Calculations on Si on Hf's site next to a vacancy of O in HfZrO4 [Pc] (polar orthorhombic phase, Hf and Zr in alternate (001) planes, charge 0, at a 3-fold site of O, C1 symmetry) with DFT-r2SCAN (remark: the structure may be metastable in r2SCAN) yield a mean Si–O distance (defect Si to 2 O neighbours) of 1.702 Å and a total spin moment m_spin of 0 Bohr magnetons.
Calculations on oxygen-site carbon complexed with hafnium-site silicon (CO–SiHf) in ferroelectric orthorhombic hafnia (charge state -2, 4-fold coordinated O site, C1 symmetry) with RPBE at r²SCAN's lattice yield a mean Si–O distance (defect Si to 2 O neighbours) of 1.711 Å and a C-Si bond distance at the defect site of 1.842 Å.